DFT results

| compound | symmetry | case | theory | result |
|---|---|---|---|---|
| PbSnTe2 | R3m | +1.2% uniaxial strain along [1-100] | r2SCAN meta-GGA | cell volume per atom 35.5 Å³ per atom |
| Ga3AlBP5 | R3m | - | r2SCAN meta-GGA | harmonic mean of the directional hole effective masses 0.261 mₑ |
| Ta3Mo3Sb2 | R32, no. 155 | - | PET-OMat-S (machine-learned potential) | frequency of the lowest Γ-point optical mode (negative values denote imaginary frequencies) 97.96 1/cm |
| Cr3Mo2WB6 | C2, no. 5 | same cell size and shape as Ta3Mo2WB6 | HSE06 hybrid DFT | calculated bandgap energy 0.00 eV |